Within rVV10, MoWSTe3 (P3m1, trigonal) (-2.4% strain applied along the [1-100] axis) is found to have a lattice constant a of 3.441 Å, a lattice constant c of 13.83 Å, a density of 8.015 g/cm³, a mean distance to the nearest neighbour of 2.648 Å, a shortest distance from Te to its first shell of neighbours of 2.736 Å and a longest distance from Te to its first shell of neighbours of 2.768 Å. Al5Rh4Ni (P4/m, tetragonal) was studied in BLYP (remark: doubtful: it includes the strain energy of another functional's geometry), where its energy of formation equals -0.91 eV per atom. Within DFT-LDA, bcc Co is found to have a net moment of 1.65 μB per atom. In experiments on it, the saturation moment per atom is 1.41 μB (bcc). Within DFT (PBEsol), ZrHfO4 (P-4m2, tetragonal) (pressure: 3 GPa) is found to have a calculated smallest direct gap of 4.386 eV. Within DFT (PBE), Ti2SrBaO6 (Pmm2, orthorhombic) (+2.25% strain applied along the [100] axis) is found to have a mean electron mass of 0.61 electron masses. Sb2CO5 (Imm2, orthorhombic) (pressure: 4.5 GPa) was studied in PBE+D3(BJ), where its mean electron mass equals 0.58 electron masses. SnMoW2S8 (P-6m2, hexagonal) was studied in GFN1-xTB (tight binding) (remark: doubtful: it relaxed to a cell whose proportions differ from the given one's by over 8%), where its calculated band gap equals 0.55 eV. Within DFT (PBEsol), VWC2 (Pmm2, orthorhombic) (under +3.6% shear between [001] and [100]) is found to have a density of states within about 0.2 eV of the Fermi level of 0.737 states/eV per atom, a mean Fermi velocity of 2.970 10⁵ m/s, an energy relative to the unstrained cell of 7.469 meV/atom and a shear stress of 6.860 GPa. gray Se was studied in r2SCAN meta-GGA, where its density equals 4.582 g/cm³, its mean distance to the nearest neighbour equals 2.377 Å, its lattice constant c equals 4.997 Å and its mean distance from the Se site to its 2 nearest neighbours equals 2.377 Å. When it is measured, the density is 4.81 g/cm³ (hexagonal chains, 298 K) and a = 4.364, c = 4.959 Å (hexagonal, 299 K, X-ray diffraction). Mn2OF5 (Pc, monoclinic) was studied in PBE+U, where its largest spin moment on one atom equals 3.720 μB. MnCoNi2 (Pmmm) (-1.5% uniaxial strain along [001]) was studied in WC, where its density of states within about 0.4 eV of the Fermi level equals 1.287 states/eV per atom and its largest spin moment on one atom equals 2.890 μB. Mo2SrBaO6 (P4/mmm, tetragonal) (-3.6% (001) biaxial strain, out-of-plane dimension fixed) was studied in DFT (PBEsol), where its calculated band gap equals 0.00 eV. TiZrHf2Ba4O12 (I4mm, tetragonal) (-0.5% strain applied along the [100] axis) was studied in DFT (PBEsol), where its mean electron mass equals 0.70 electron masses. Within DFT (PBE), CdMgSe2 (P63mc, hexagonal) (at the lattice parameters of MgZnSe2) is found to have a calculated band gap of 1.56 eV. Within PW91, Mg3SSeTe (P3m1, trigonal) is found to have an elastic Debye temperature of 248.8 K. Ti3Te4 (C2/m, monoclinic) (-1% isotropic strain within the (001) plane) was studied in PET-OMat-S (machine-learned potential), where its volume equals 24.1 Å³ per atom. Within DFT (PBEsol), ZnMnSeTe (Pm) is found to have a net moment of 0.00 μB per atom. Within PET-OMAD-S+D3(BJ) (machine-learned potential), GaBAs2 (P-4m2, tetragonal) is found to have a volume of 17.3 Å³ per atom. Within PET-OMAD-S (machine-learned potential), Mo4Nb3 (C2/m, monoclinic) is found to have an energy of formation of -0.11 eV per atom. Within PET-MAD-S 1.6 (machine-learned potential), LaTlCs2Cl6 (Fm-3m, cubic) is found to have a volume of 39.1 Å³ per atom. Within r2SCAN meta-GGA, HgZnCd2Mg2Te6 (C2, monoclinic) (+0.5% isotropic strain within the (100) plane) is found to have a lattice constant a of 6.416 Å, a lattice constant b of 19.42 Å, a lattice constant c of 6.493 Å, a density of 5.357 g/cm³, a mean distance to the nearest neighbour of 2.754 Å and a shortest distance from Cd to its first shell of neighbours of 2.829 Å. GeSi7C8 (P3m1, trigonal) was studied in GFN1-xTB (tight binding), where its elastic constant C13 equals 82.82 GPa, its elastic constant C33 equals 441.0 GPa, its elastic constant C44 equals 110.9 GPa, its Poisson's ratio (Hill average) equals 0.230, its Vickers hardness (empirical estimate) equals 19.83 GPa and its longitudinal speed of sound in a polycrystal equals 10.62 km/s. NiPS3 (C2/m) was studied in r2SCAN meta-GGA (remark: not the ground state), where its net moment equals 0.40 μB per atom. Within vdW-DF-C09, NbTaLi2O6 (R-3, rhombohedral) is found to have an energy of formation of -2.88 eV per atom.